In3GaPSb3 (#160), point defect Si_P, 1 of 4 replaced / r²SCAN+SOC / N(E) within ~0.4 eV of EF: 0.149 states/eV per atom
Ti2TaSi6 (C222), (001) surface, 19.6 Å film / PET-OMat-S (machine-learned potential) / surface energy per unit area: 1.6 J m-2
Ti3Co3Pt2Al2 (C2/m) / PBEsol+DMFT / calculated band gap: 0.0 eV
Ti5Ru8Al3 (P2/m), neutral Ru vacancy (next to 6 Ru and 8 Ti), 32-atom cell, from the pure elements / DFT (r2SCAN) / ΔEf: 3.1 eV